Computed values

formula, system, functional, remark, "Ga 2p3/2 BE (vs. E_vac of the adsorbate-free surface, one-point calibration to experiment) [eV]"
bare (010) face of beta-Ga2O3, "surface Ga atom (bonded to 4 O; 0.1 Å below the adsorbate-free surface's top heavy atom; one of 2 alike) beside reacted B2H6 (split into B2H5 (on O) and H (on Ga)), coverage 0.73 per nm²", HSE06 ΔSCF on r2SCAN+rVV10 geometries, "its lab check passed, but had no case like this; the surface is metastable, as it has a lower form; its calibration, in a metal, may not carry over; other products may be lower", 1123.34
clean GaN(10-10), "surface Ga atom (bonded to 3 N, and to Cl of the adsorbate; 0.2 Å below the adsorbate-free surface's top heavy atom) beside intact adsorbed Cl2, coverage 1.01 per nm²", r2SCAN ΔSCF on r2SCAN+rVV10 geometries, "its lab check passed, but had no case like this; its calibration, in a metal, may not carry over; at best metastable, as a reacted form is lower", 1122.24